* Sc4RhZnGa2 (space group R-3m, no. 166), neutral vacant Zn site, 32-atom supercell: r2SCAN-L average DOS within approximately ±0.4 eV of the Fermi level 0.597 states/eV per atom